Crystal	Symmetry	System	Functional	Remark	Electron affinity (EA) [eV]	lab value
schiavinatoite (BNbO4)	-	(1 1 0) slab, 6.7 Å film	PBEsol	-	5.25	-
trigonal HgCdTe2	P3m1, #156	(11-20) slab, 11.7 Å film	HSE06	-	4.14	-
aluminum arsenide (AlAs)	-	slab cut parallel to the (110) plane, about 14 Å thick, with P for the outermost As	PBEsol+D3(BJ)	-	4.69	-
SnGeC2	-	atomically thin sheet	HSE06@PBE	-	2.54	-
hexagonal boron nitride (BN)	P-6m2, #187	atomically thin sheet, 2 layers	HSE06@PBE	doubtful	0.96	BN (cubic, F-43m): electron affinity = -0.3 eV
BiI3-type iron(III) chloride	-	atomically thin sheet, 1 layer	rVV10	not the ground state	6.88	-
InNbO4	P2/c	(001) surface, 10.4 Å film	PBE0@PBE	-	3.34	-
tetragonal hafnium dioxide	-	(1 0 0) slab, 8.9 Å film	PBE0@PBE	-	1.05	HfO2 (phase not stated): electron affinity = 2.5 eV
tetragonal In5PAs4	I-4m2, #119	(1 0 0) slab, 8.6 Å film	r²SCAN	-	3.97	-
AgF2	P21/c	sheet, 2 layers	PBE+D3(BJ)	-	7.04	-
monoclinic AlGa2As2Sb	Cm, #8	(0 1 0) slab, 4.2 Å film	HSE06	-	3.41	-
La2ScAlO6	R-3	(11-20) surface, 8.3 Å film	r²SCAN	-	2.05	-
beta-silicon nitride	-	(0001) slab, 4.4 Å film	r²SCAN	-	4.39	Si3N4 (amorphous): electron affinity = 2 eV
trigonal Ge2Sc2Se5	P-3m1, #164	atomically thin sheet, 2 layers	HSE06	-	4.73	-
rhombohedral In5P3Sb2	R3m, #160	(11-20) slab, 8.7 Å film	PBE	-	3.87	-
CdI2-type tin(IV) selenide	-	atomically thin sheet, 3 layers	LAK	-	5.04	SnSe2 (P-3m1): electron affinity = 5.18 eV (n-type)